Calculated properties

crystal & case & theory & remark & result \\
\hline
Si(100)-(2×1):F with F–Si–Si–F dimers & surface F atom (bonded to Si of the adsorbate; level with the adsorbate-free surface's top heavy atom) beside reacted SiH3(NiPr2) (split into C6H16FNSi (with F from the slab, with no bond to the surface) and H (on Si)), coverage 0.85 × 10¹⁴ cm⁻² & r²SCAN on r²SCAN+rVV10 geometries & other products may be lower & Q_Bader of F (ground state) -0.88 e; Bader charge on core-ionised F, counting the hole's positive charge -0.06 e \\
rhombohedral perovskite LaAlO₃ & fluorine–vacancy defect pair (F_{O}–Va_{Al}), charge -2, atom: F with 1 Al at 1.87 Å and 4 La at 2.53 to 2.78 Å, part of the defect & r²SCAN & - & QTAIM atomic charge of F in the ground state -0.86 e \\
bare TiN(100) surface & F atom (bonded to Ti of the surface; one of 3 alike) of reacted SF4 (split into FS (on Ti) and 3 × F (on Ti)), coverage 0.86 × 10¹⁴ cm⁻² & r²SCAN on r²SCAN+rVV10 geometries & other products may be lower & Q_Bader of F (ground state) -0.66 e; Bader charge on core-ionised F, counting the hole's positive charge 0.01 e; gain in QTAIM electron population of the adsorbate due to the core hole (exaggerates the charge transfer) 0.45 \\
hydroxyl-covered anatase TiO₂(001) with a terminal OH density of 4.7 × 10¹⁴ cm⁻² & F atom (bonded to Xe; accepting an H bond from O) of intact adsorbed XeF2, coverage 0.78 × 10¹⁴ cm⁻² & r²SCAN on r²SCAN+rVV10 geometries & the real surface's full reconstruction is left out; at best metastable, as a reacted form is lower; less sure, as electrons probably drifted into a level that the hole pulls down & Bader charge on core-ionised F, counting the hole's positive charge 0.02 e; gain in QTAIM electron population of the adsorbate due to the core hole (exaggerates the charge transfer) 0.29 \\
AlN(0001), with three F for every four top Al atoms & surface F atom (bonded to Al; 0.1 Å below the adsorbate-free surface's top heavy atom; one of 6 alike) beside intact adsorbed SiMe3(NMe2), coverage 1.00 per nm² & r²SCAN on r²SCAN+rVV10 geometries & the slab has an unscreened polarization field; a bond of the surface opens & Q_Bader of F (ground state) -0.85 e; Bader charge on core-ionised F, counting the hole's positive charge -0.01 e; initial-state F 1s CLS range over like atoms (max − min) 0.62 eV \\
adsorbate-free Cu(111) & F atom (bonded to Nb; F-Nb 1.89 Å; one of 4 alike) of intact adsorbed NbF5, coverage 1.14 × 10¹⁴ cm⁻² & r²SCAN on r²SCAN+rVV10 geometries & - & Q_Bader of F (ground state) -0.66 e; Bader charge on core-ionised F, counting the hole's positive charge -0.02 e; gain in QTAIM electron population of the adsorbate due to the core hole (exaggerates the charge transfer) 0.67 \\
clean m-ZrO₂(1̄11) & F atom (bonded to Zr of the surface) of reacted SF4 (split into F3S (on O and Zr) and F (on Zr)), coverage 0.75 × 10¹⁴ cm⁻² & r²SCAN on r²SCAN+rVV10 geometries & other products may be lower & Q_Bader of F (ground state) -0.72 e; Bader charge on core-ionised F, counting the hole's positive charge 0.02 e; gain in QTAIM electron population of the adsorbate due to the core hole (exaggerates the charge transfer) 0.24 \\
clean m-HfO₂(001) & F atom (bonded to Si) of intact adsorbed SiF4, coverage 0.95 × 10¹⁴ cm⁻² & r²SCAN on r²SCAN+rVV10 geometries & the surface is metastable, as it has a lower form; at best metastable, as a reacted form is lower; a bond of the surface opens & Q_Bader of F (ground state) -0.81 e; Bader charge on core-ionised F, counting the hole's positive charge 0.02 e; gain in QTAIM electron population of the adsorbate due to the core hole (exaggerates the charge transfer) 0.16 \\
wurtzite (B4) ZnO with a bare (101̄0) surface & F atom (bonded to 2 Zn of the surface) of reacted ClF3 (split into ClF2 (on O and Zn) and F (on Zn)), coverage 0.75 × 10¹⁴ cm⁻² & r²SCAN on r²SCAN+rVV10 geometries & other products may be lower & Q_Bader of F (ground state) -0.75 e; Bader charge on core-ionised F, counting the hole's positive charge -0.02 e; gain in QTAIM electron population of the adsorbate due to the core hole (exaggerates the charge transfer) 0.25 \\
Ge(100)-(2×1), with one OH and one H on each dimer, and every OH on the same side of the row & F atom (in F5W; bonded to W) of the adsorbed product of the step O-H* + WF6 → O-WF5* + HF, coverage 0.78 per nm² & r²SCAN on r²SCAN+rVV10 geometries & the product may have lower forms; less sure, as electrons probably drifted into a level that the hole pulls down & Bader charge on core-ionised F, counting the hole's positive charge 0.04 e; gain in QTAIM electron population of the adsorbate due to the core hole (exaggerates the charge transfer) 0.46 \\